DFT results

Crystal  Symmetry  Functional  Distance to the next valence band [eV]
LiTlSrCl4  P21/m, no. 11  r2SCAN+rVV10  0.00